Calculated properties

compound, space group, case, method, result
Ga2AlPAs2, "P3m1, No. 156", -, DFT-LDA, bulk elastic modulus 79 GPa
MnPdTi2O6, "R3, No. 146", -, r2SCAN meta-GGA, largest atomic spin magnetic moment 3.954 μ_B
CoCu, "P3m1, No. 156", "+1.5% equibiaxial strain in (0001), other strain components zero", optB88-vdW, calculated bandgap 0.0 eV
RuCo, P3m1, -, DFT (PBEsol), "near-Fermi-level density of states (DOS, window half-width ≈ 0.2 eV) 1.119 states/eV per atom; degree of spin polarisation around E_F -7.76 %; largest atomic spin magnetic moment 1.600 μ_B"
rutile-type silicon dioxide, -, "+2.4% strain along [110], no Poisson relaxation", r2SCAN meta-GGA, E(ε) − E(0) 8.392 meV/atom; uniaxial stress σ (positive in tension) 13.80 GPa
ordered Ge0.25Si0.75O2, "C2, No. 5", -2.4% isotropic strain within the (001) plane, DFT (PBEsol), conduction-band effective mass 0.58 m_e
YTeI, -, sheet, WC+SOC, hole effective mass m_h* harmonically averaged over directions 0.426 m_e
Cd3BeS3Se, "R3m, No. 160", -, DFT-LDA, calculated minimum direct band gap 1.290 eV